With harmonic transition-state theory on rev-vdW-DF2, we obtain for the reaction CH2C(C)C(CH2)O* → CH2CO* + CH2CC* on Ru(10-11) (remark: this method missed its lab check on barriers) a log10 of the forward rate constant in s⁻¹ at 200 °C of 6.5, a log10 of the forward rate constant in s⁻¹ at 300 °C of 7.8, a log10 of the forward rate constant in s⁻¹ at 400 °C of 8.7 and a log10 kb (s⁻¹ per site, unit coverages) at 300 °C of 5.4. With harmonic transition-state theory on r2SCAN+rVV10//rev-vdW-DF2, we obtain for the reaction N2H4* + F* → NH2NH* + HF* on Mo(110) precovered with 10.7 F per nm² (1.12 nm² cell) (remark: the same calculation in rev-vdW-DF2 missed its lab check on clean surfaces' barriers; the layer rearranges into a higher form than its reference, and a lower one may exist; the layer has a lower arrangement that the search missed) a log₁₀(k1/s⁻¹), forward step, per site with θ = 1 for each adsorbed reactant, T = 200 °C of 1.4, a log₁₀(k1/s⁻¹), forward step, per site with θ = 1 for each adsorbed reactant, T = 300 °C of 3.4 and a log₁₀(k1/s⁻¹), forward step, per site with θ = 1 for each adsorbed reactant, T = 400 °C of 4.8.